DFT (PBEsol) run on Co₃NiPt₄ in I4/mmm finished: polycrystalline shear wave velocity = 2.724 km/s, elastic Debye temperature θ_D = 385.6 K
MACE-MPA-0 (machine-learned potential) run on (010) Al₅Co₆Ta surface in Cmmm, 6.1 Å film finished: surface formation energy = 1.85 J/m^2
r2SCAN meta-GGA run on HfZrCS in P-3m1, Se substituting for S, 1 in 8 finished: substitution energy = 0.83 eV
HSE06 hybrid DFT run on BaCaTe4 in P4/nbm, (100) surface, 10.3 Å film finished: ionisation energy = 5.08 eV
vdW-DF2 run on BiIn₂Pd₈ in P4/mmm, neutral Bi-on-Pd antisite (site 1 of 3), 33-atom cell, from the pure elements (remark: doubtful: it includes the strain energy of another functional's geometry) finished: formation enthalpy = 2.52 eV
r2SCAN+rVV10 run on CoNi2Cu2 in I4mm finished: theoretical bandgap = 0.00 eV
PET-OMat-S (machine-learned potential) run on CoFe₂Ni₂Pt₃ in Pmmm, substitutional Al on the Fe site, 1 in 8 finished: substitution energy = -1.55 eV
DFT-LDA run on ordered Hf₀.₅Zr₀.₅Se₁.₅Te₀.₅ in Pm, neutral Se-on-Te antisite (next to 1 Hf and 2 Zr), 24-atom cell finished: theoretical highest occupied to lowest unoccupied eigenvalue gap = 0.026 eV
r2SCAN+rVV10 run on MgMoN2 in P63/mmc, Fe substituting for Mo, 1 in 8 (remark: doubtful: the moment doesn't fit the electron count, so bands are partly filled on this k-mesh) finished: total spin magnetic moment of the cell = 2.12 Bohr magnetons, maximum spin magnetic moment on a single atom = 3.156 Bohr magnetons
PET-OMAD-S (machine-learned potential) run on ordered Cd₀.₅Hg₀.₅S₀.₅Se₀.₅ in Pmn2₁ finished: K_0 = 54 GPa
r2SCAN+D3(BJ) run on (100) ordered Cd₀.₆Hg₀.₄Se₀.₂Te₀.₈ surface in Imm2, 9.1 Å film finished: EA = 4.07 eV
HSE06 hybrid DFT run on MgZn6Se5Te2 in R3m, neutral Se vacancy (site 4 of 5), 42-atom cell finished: theoretical largest energy gap near the Fermi level = 1.393 eV, theoretical highest occupied to lowest unoccupied eigenvalue gap = 1.393 eV
r2SCAN meta-GGA run on rhombohedral β-CCuNS, substitutional Fe on the Cu site, 1 in 8 finished: a-axis length = 3.794 Å, length of lattice vector c = 16.37 Å, average nearest-neighbor distance at the doped site = 1.906 Å, atomic volume change ΔΩ/Ω_0 = 0.255 %
r2SCAN+SOC run on Sr3RhIn3Sn2 in P-62m finished: density of states within about 0.2 eV of the Fermi energy = 0.625 states/eV per atom
mBEEF run on As₆GaIn₆N in Cm, neutral vacancy on the In sublattice (site 5 of 6), 42-atom cell finished: theoretical highest occupied to lowest unoccupied eigenvalue gap = 0.000 eV
HSE06 hybrid DFT run on ordered Cs₀.₂₅Rb₀.₇₅MgP in I4mm finished: theoretical bandgap = 2.25 eV
HSE06 hybrid DFT run on (101̄1) Ir₂PdSn₄ surface in R3̄m, 3.6 Å film finished: density of states within about 0.2 eV of the Fermi energy = 0.586 states/eV per atom
HSE06 hybrid DFT run on Nb6MnAl in Pm-3, Cr substituting for Mn, 1 in 4 finished: density of states within about 0.4 eV of the Fermi energy = 0.502 states/eV per atom
r2SCAN-L run on AlMo₄Nb₅ in P4/mmm (remark: doubtful: it includes the strain energy of another functional's geometry) finished: enthalpy of formation = -0.16 eV atom⁻¹
N12 run on ordered Mg₀.₅Hg₀.₅SiAs₂ in Ama2 finished: volume per atom = 23.5 Å^3/atom
optPBE-vdW run on Pd₃Ru₃Ta₂ in Pmmm, substitutional Ni on the Pd site (next to 2 Pd, 6 Ru and 4 Ta), 1 in 12 finished: density of states within about 0.4 eV of the Fermi energy = 0.788 states/eV per atom
r2SCAN meta-GGA run on PbSiSr in Pnma finished: a-axis length = 7.605 Å, cell parameter along the b axis = 4.603 Å, length of lattice vector c = 9.878 Å, D_calc = 6.203 g/cm³, nearest-neighbor distance averaged over all atoms = 3.038 Å, average distance from Si to its 9 nearest neighbors = 3.237 Å
BEEF-vdW run on ordered PtSe₀.₇₅S₀.₂₅ in Pm3̄m finished: volume per atom = 18.4 Å^3/atom
HSE06 hybrid DFT run on ordered MgSiP₀.₅As₁.₅ in C2, substitutional Se on the P site, 1 in 4 finished: theoretical largest energy gap near the Fermi level = 1.603 eV, theoretical highest occupied to lowest unoccupied eigenvalue gap = 0.000 eV